aluminum silicide Al6Si5 in R-3c, #167, uniaxial [0001] strain of +2%, laterally clamped; r2SCAN; hole effective mass (harmonic mean over directions): 0.354 m_e; elastic strain energy: 4.175 meV per atom; σ (uniaxial, tension positive): 3.416 GPa
Fe4CoNi2 in Fmm2, +1% biaxial strain in the (001) plane; PBEsol; unit-cell parameter a: 2.867 angstrom; lattice constant b: 3.959 angstrom; cell length c: 27.15 angstrom; mass density: 8.615 g cm⁻³; average nearest-neighbor distance ⟨dNN⟩: 2.402 angstrom; minimum first-shell coordination distance d_min of Co: 2.414 angstrom
4BS (Pb5SO8), biaxially strained by -1% in the (001) plane; GW (G₀W₀@PBE); calculated minimum vertical band gap: 3.113 eV
Ni4Co2AuIn3 intermetallic in Pm, #6, biaxially strained by +1.5% in the (001) plane; HSE06; calculated bandgap: 0.00 eV
gadolinium molybdenum oxide Gd2Mo2O7 in C2/m, #12; PBEsol; heat of formation: -2.56 eV atom⁻¹
SbO2IF8 in P21/c, at 8 GPa; PET-MAD-S 1.6+D3(BJ) (machine-learned potential); lowest zone-centre optic mode frequency (negative when imaginary): 71.16 1/cm
barium platinum iridium silicide BaPtIrSi2 in I-4m2, #119; MACE-MPA-0 (machine-learned potential) (remark: doubtful: it relaxed to a cell whose proportions differ from the given one's by over 8%; without LO-TO splitting); highest-frequency Γ mode without LO–TO splitting: 311 1/cm
CoGa2Al6 in P-62m; r2SCAN; cell volume per atom: 15.6 Å^3/atom
SrCu2SbF8 in P-1; TM; largest local magnetic moment (spin contribution): 0.423 Bohr magnetons
iron cobalt silicide FeCoSi in Pnma, #62, under an applied pressure of 7.5 GPa; PBEsol; cell volume per atom: 10.0 Å^3/atom
Co5Al4 intermetallic in I4/mmm, #139; r2SCAN (remark: doubtful: the cells may be in different spin or electronic states, so their differences needn't come from the stated change); magnetization M: 0.72 Bohr magnetons per atom
SiPd2 in I4/mmm, #139; rMGGAC; density of states N(E) averaged over approximately EF ± 0.4 eV: 0.318 states/eV per atom
Zr3AlSe in Cmcm; r2SCAN; density of states N(E) averaged over approximately EF ± 0.2 eV: 0.596 states/eV per atom; Hill shear modulus: 55.66 GPa; aggregate Young's modulus Y (VRH): 142.9 GPa; Poisson's ratio (Voigt–Reuss–Hill average): 0.284; longitudinal sound speed in the polycrystalline material: 5.611 km s⁻¹; shear sound speed (polycrystalline): 3.082 km s⁻¹
potassium copper sulfide KCuS in Cmcm, #63; PBEsol; hole effective mass (harmonic mean over directions): 0.237 m_e
RhCu7 intermetallic in Fm-3m, #225; LDA; cell volume per atom: 11.4 Å^3/atom
VTa2SiC4 in P3m1, #156; PBEsol; elastic stiffness coefficient c33: 339.4 GPa; elastic stiffness coefficient c44: 56.46 GPa; Poisson's ratio (Voigt–Reuss–Hill average): 0.337; longitudinal sound speed in the polycrystalline material: 6.226 km s⁻¹; shear sound speed (polycrystalline): 3.089 km s⁻¹; θD^el: 447.9 K
AlAsS2 in P2/c, #13; PBEsol; heat of formation: -0.58 eV atom⁻¹
chromium silver mercury selenide Cr4AgHgSe8 in F-43m, #216, spin-parallel state; TM; magnetization M: 0.80 Bohr magnetons per atom
La8Sb3As2S3 in C2/m, +0.5% uniaxial strain along [001]; HSE06; calculated bandgap: 0.00 eV
Ta4Ti3W intermetallic in P4/mmm, #123; PET-OMAD-S (machine-learned potential); lowest zone-centre optic mode frequency (negative when imaginary): 43.86 1/cm
InAs in P63/mmc; r2SCAN; density of states N(E) averaged over approximately EF ± 0.2 eV: 0.352 states/eV per atom; average vF: 7.239 10⁵ m/s
HgCu2SiS4 in I-42m, #121; PBEsol; calculated bandgap: 0.51 eV
C8H8O2Te2 in P-1, #2; r2SCAN+D3(BJ); cell volume per atom: 11.5 Å^3/atom
CaCu2Al intermetallic in R-3m, #166, lattice fixed to that of BaCu2Al; PBEsol; average nearest-neighbor distance ⟨dNN⟩: 2.634 angstrom; average nearest-neighbor distance at the 14-coordinate Ca site: 3.555 angstrom